DFT results

We ran ωB97M-V//ωB97X-D3(BJ) on the gas-phase dissociation GaCl2Br⁻ → GaCl2 + Br⁻ (remark: not checked against measurements) and found that its dissociation energy at 0 K is 2.19 eV. When the gas-phase dissociation SiF3(OiPr)⁻ → SiF3 + OiPr⁻ is calculated with ωB97M-V//ωB97X-D3(BJ) (remark: not checked against measurements; the ion is at best metastable; a dipole-bound anion wouldn't show in this basis), the dissociation energy at 0 K is 3.05 eV. When the gas-phase fragmentation of TaHF⁺ to H⁺ and neutral TaF is calculated with ωB97M-V//ωB97X-D3(BJ) (remark: not checked against measurements), the dissociation energy at 0 K is 8.62 eV. We ran ωB97M-V//ωB97X-D3(BJ) on the gas-phase dissociation SiH2(NHtBu)⁺ → SiH(NHtBu)⁺ + H (remark: not checked against measurements) and found that its dissociation energy at 0 K is 3.88 eV.